Computed values

Calculations on NaPaBr4 in C2/m with r2SCAN+rVV10 yield a ΔE_hull of 68 meV/atom, an energy of cohesion of 3.94 eV atom⁻¹, a density of 5.01 g/cm^3 and a DFT+SOC formation energy of -1.609 eV atom⁻¹.
With r2SCAN+SOC, we obtain for K2Y(CO3)(PO4) in P2_1/m, no. 11 a magnitude of the valence-band spin splitting of 0.00 meV, a spin-splitting parameter α of the valence band of 0.00 eV Å, a conduction band spin-splitting energy of 0.00 meV and a spin-splitting strength α in the conduction band of 0.00 eV Å.
Calculations on C14H15N3O4S in P-1, no. 2 with r2SCAN+rVV10 yield a mean C Bader volume of 8.9 Å³, a mean H Bader volume of 5.8 Å³, a mean O Bader volume of 15.9 Å³, a mean N Bader volume of 11.3 Å³ and a mean S Bader volume of 31.4 Å³.
Calculations on PuTi2O6 in C2/m, no. 12 with r2SCAN yield a Pu spin moment magnitude (with SOC) of 3.43 Bohr magnetons and a total spin magnetic moment with spin-orbit coupling of 3.86 μB per formula unit.